Simulation summary

With rev-vdW-DF2, we obtain for (CH3)3CNH2(ads) → CH3C(CH2)(CH3)NH2(ads) + H(ads) on Ru(0001) at a PhEt precoverage of 1.3 nm⁻² (1.59 nm² cell, PhEt: ethylbenzene) (remark: this method missed its lab check on clean surfaces' barriers) an activation energy from the adsorbed reactant of 0.68 eV. Calculations on the reaction HfCp(NH)Cl3* → HfCpCl3* + NH* on Hf/N-terminated HfN(100) with optB88-vdW//rev-vdW-DF2 (remark: the same calculation in rev-vdW-DF2 missed its lab check) yield an activation energy from the adsorbed reactant of 2.02 eV. With r²SCAN+rVV10//rev-vdW-DF2, we obtain for the reaction Rh(cod)(Cp)* → Rh(cod)* + (Cp)* on Rh(111) precovered with 7.6 O per nm² (1.57 nm² cell, cod: 1,5-cyclooctadiene) (remark: the same calculation in rev-vdW-DF2 missed its lab check on clean surfaces' barriers; the layer rearranges into a higher form than its reference, and a lower one may exist; the layer has a lower arrangement that the search missed; the energy of spin polarization is rev-vdW-DF2's; the search may have missed a lower arrangement of the layer; the path may rise further; only an estimate, as no saddle converged; the slab's lower magnetic state isn't used) an activation energy from the adsorbed reactant of 1.06 eV. Calculations on the reaction CH2CHCH* → CHCHCH* + H* on Ni-terminated δ-Ni2Si(100) (axes b < a < c) precovered with 15.3 Si per nm² (1.05 nm² cell) with rev-vdW-DF2 (remark: this method missed its lab check on clean surfaces' barriers; the surface itself rearranges) yield an activation energy from the adsorbed reactant of 1.63 eV. Calculations on the reaction ScCp2Cl* → ScCp2* + Cl* on Al/Sc-terminated Al3Sc(111) precovered with 3.4 CH3CH(CH2)CH3 per nm² (2.03 nm² cell) with optB88-vdW//rev-vdW-DF2 (remark: the same calculation in rev-vdW-DF2 missed its lab check on clean surfaces' barriers; the barrier may be too high, as the path starts above the reactants' lowest state) yield an activation energy from the adsorbed reactant of 1.49 eV and a TS energy vs. gas-phase reactant of 0.71 eV. Calculations on the surface reaction SiH3N(CH3)2* → SiH2N(CH3)2* + H* over NiSi(111) (Ni/Si termination) at an acac coverage of 1.9 per nm² (1.54 nm² cell, acac: acetylacetonate) with rev-vdW-DF2 (remark: this method missed its lab check on clean surfaces' barriers; an adsorbed state may be short-lived; the saddle has no imaginary mode on a rigid slab) yield an activation energy from the adsorbed reactant of 0.35 eV. With r²SCAN+rVV10//rev-vdW-DF2, we obtain for the reaction Cu(dmap)2* → Cu(dmap)* + dmap* on Al/Cu-terminated θ-CuAl2(101) (dmap: 1-dimethylamino-2-propoxide) (remark: the same calculation in rev-vdW-DF2 missed its lab check; a bond is so stretched that an adsorbate may be little more than its pieces; it probably has a faster way to split) an activation energy from the adsorbed reactant of 0.17 eV. With optB88-vdW//rev-vdW-DF2, we obtain for the reaction Rh(CH2CHCH2)(CO)2* → Rh(CH2CCH2)(CO)2* + H* on Si-terminated MnP-type RhSi(011) (axes b < a < c) precovered with 3.8 CH2CHCH2 per nm² (1.58 nm² cell) (remark: the same calculation in rev-vdW-DF2 missed its lab check on clean surfaces' barriers; the layer has a lower arrangement that the search missed; the surface itself rearranges; the barrier may be too low, as DFT didn't follow the whole path) an activation energy from the adsorbed reactant of 1.50 eV and a transition-state destabilization relative to the clean surface, both energies referenced to the gas (positive = less stable) of 0.79 eV.